At the LAK on r2SCAN geometries level, a Zn atom (bonded to 4 O at 1.89 to 2.08 Å) in amorphous InGaZnO4 with a low mass density of 4.75 g cm⁻³ (defect-free, quenched sample 3) (remark: such values missed their lab check; a learned potential made the glass; the sign means little, as η is near 1) shows a quadrupole coupling C_Q of ⁶⁷Zn of -21.6 MHz.